Calculated properties

Calculations on W solute atom at the [1-10]-axis Σ11 symmetric tilt CSL boundary on the (332) plane of fcc Cu (one solute atom per 1.20 nm²) with r2SCAN (remark: not checked against measurements) yield a free-surface segregation energy, ΔE_seg^FS, relative to substitutional solute in bulk Cu, with the solute where cleavage leaves it (negative = segregation favored) of 0.55 eV.